First-principles data

[r2SCAN+rVV10//rev-vdW-DF2] reaction 2 WOCl4(g) + 3 H2(g) → W(s) + WO2Cl2(g) + 6 HCl(g) (remark: this method missed its lab check, putting depositions too far uphill): electronic energy change of the reaction, ΔE = 1.86 eV, free energy change of the reaction at 200 °C, 1 bar of each gas = 0.35 eV, free energy change of the reaction at 300 °C, 1 bar of each gas = 0.03 eV, free energy change of the reaction at 400 °C, 1 bar of each gas = -0.27 eV
[rev-vdW-DF2] reaction Hf(CH3)2Cp2(g) + 3 H2(g) + 2 SiH4(g) → HfSi2(s) + 9/2 C2H4(g) + 3 CH4(g) (remark: this method missed its lab check, putting depositions too far uphill): electronic energy change of the reaction, ΔE = -2.48 eV, free energy change of the reaction at 200 °C, 1 bar of each gas = -3.02 eV, free energy change of the reaction at 300 °C, 1 bar of each gas = -3.31 eV, free energy change of the reaction at 400 °C, 1 bar of each gas = -3.58 eV
[RPBE//rev-vdW-DF2] reaction 22/7 Mo5Si3(s) + Mo(C6H6)2(g) → 33/7 MoSi2(s) + 12 MoC(s) + 6 H2(g) (remark: this method missed its lab check, putting depositions too far uphill): electronic energy change of the reaction, ΔE = 0.17 eV, free energy change of the reaction at 200 °C, 1 bar of each gas = -3.50 eV, free energy change of the reaction at 300 °C, 1 bar of each gas = -3.94 eV, free energy change of the reaction at 400 °C, 1 bar of each gas = -4.40 eV
[rev-vdW-DF2] reaction Hf(N(CH3)2)3Cp(g) + 1/3 Si3H8(g) → HfSi(s) + 4 C2H4(g) + 3 HCN(g) + 10/3 H2(g) (remark: this method missed its lab check, putting depositions too far uphill): electronic energy change of the reaction, ΔE = 8.08 eV, free energy change of the reaction at 200 °C, 1 bar of each gas = 0.94 eV, free energy change of the reaction at 300 °C, 1 bar of each gas = -0.34 eV, free energy change of the reaction at 400 °C, 1 bar of each gas = -1.63 eV
[rev-vdW-DF2] reaction 7.17 W(s) + W(CO)6(g) → 0.1277 W17O47(s) + 6 WC(s) (remark: this method missed its lab check, putting depositions too far uphill): electronic energy change of the reaction, ΔE = -12.24 eV, free energy change of the reaction at 200 °C, 1 bar of each gas = -10.44 eV, free energy change of the reaction at 300 °C, 1 bar of each gas = -10.03 eV, free energy change of the reaction at 400 °C, 1 bar of each gas = -9.62 eV
[rev-vdW-DF2] the reaction ZrCp2Cl2(g) + 2 SiH3N(CH3)2(g) → ZrSi2(s) + 6 C2H4(g) + 2 HCN(g) + 2 HCl(g) (remark: this method missed its lab check, putting depositions too far uphill): electronic energy change of the reaction, ΔE = 8.33 eV, free energy change of the reaction at 200 °C, 1 bar of each gas = 2.88 eV, free energy change of the reaction at 300 °C, 1 bar of each gas = 1.81 eV, free energy change of the reaction at 400 °C, 1 bar of each gas = 0.76 eV
[r2SCAN+rVV10//rev-vdW-DF2] the reaction Rh(MeCp)(chd)(g) + 33/2 O3(g) → Rh(s) + C6H6(g) + 6 CO2(g) + 33/2 O2(g) + 9/2 H2O(g), chd: 1,3-cyclohexadiene (remark: this method missed its lab check, putting depositions too far uphill): electronic energy change of the reaction, ΔE = -64.23 eV, free energy change of the reaction at 200 °C, 1 bar of each gas = -71.25 eV, free energy change of the reaction at 300 °C, 1 bar of each gas = -72.77 eV, free energy change of the reaction at 400 °C, 1 bar of each gas = -74.25 eV
[optB88-vdW//rev-vdW-DF2] reaction TiCpCl3(g) + 7/2 SiH3CH3(g) → TiSi2(s) + 17/6 CH3CCH(g) + 3/2 SiCl2(g) + 22/3 H2(g) (remark: this method missed its lab check, putting depositions too far uphill): electronic energy change of the reaction, ΔE = 9.70 eV, free energy change of the reaction at 200 °C, 1 bar of each gas = 4.51 eV, free energy change of the reaction at 300 °C, 1 bar of each gas = 3.60 eV, free energy change of the reaction at 400 °C, 1 bar of each gas = 2.68 eV
[r2SCAN+rVV10//rev-vdW-DF2] the reaction Al(CH3CH(CH2)CH3)3(g) + Ru(dmbd)(CO)3(g) → RuAl(s) + dmbd(g) + 3 CH3C(CH2)CH3(g) + 3 CO(g) + 3/2 H2(g), dmbd: 2,3-dimethylbutadiene (remark: this method missed its lab check, putting depositions too far uphill): electronic energy change of the reaction, ΔE = 4.02 eV, free energy change of the reaction at 200 °C, 1 bar of each gas = -1.15 eV, free energy change of the reaction at 300 °C, 1 bar of each gas = -2.10 eV, free energy change of the reaction at 400 °C, 1 bar of each gas = -3.04 eV
[RPBE//rev-vdW-DF2] reaction TaI5(g) + NH3(g) → TaN(s) + 3/2 H2(g) + 5/2 I2(g) (remark: this method missed its lab check, putting depositions too far uphill): electronic energy change of the reaction, ΔE = 2.17 eV, free energy change of the reaction at 200 °C, 1 bar of each gas = 0.83 eV, free energy change of the reaction at 300 °C, 1 bar of each gas = 0.62 eV, free energy change of the reaction at 400 °C, 1 bar of each gas = 0.41 eV
[r2SCAN+rVV10//rev-vdW-DF2] reaction Ir(hfac)(CO)2(g) + 1/2 N2H4(g) → Ir(s) + 2 CF3CHO(g) + HCN(g) + 2 CO(g), hfac: hexafluoroacetylacetonate (remark: this method missed its lab check, putting depositions too far uphill): electronic energy change of the reaction, ΔE = 3.53 eV, free energy change of the reaction at 200 °C, 1 bar of each gas = 0.34 eV, free energy change of the reaction at 300 °C, 1 bar of each gas = -0.25 eV, free energy change of the reaction at 400 °C, 1 bar of each gas = -0.84 eV
[rev-vdW-DF2] reaction Ti(N(CH3)2)4(g) + 1/2 Si2H6(g) → TiSi(s) + 4 CH3NCH2(g) + 7/2 H2(g) (remark: this method missed its lab check, putting depositions too far uphill): electronic energy change of the reaction, ΔE = 4.81 eV, free energy change of the reaction at 200 °C, 1 bar of each gas = 0.28 eV, free energy change of the reaction at 300 °C, 1 bar of each gas = -0.51 eV, free energy change of the reaction at 400 °C, 1 bar of each gas = -1.31 eV